First-principles data

Compound & Space group & Functional & Volume [Å³ per atom] \\
\hline
CsPSr & P4/nmm & DFT-r2SCAN & 39.1 \\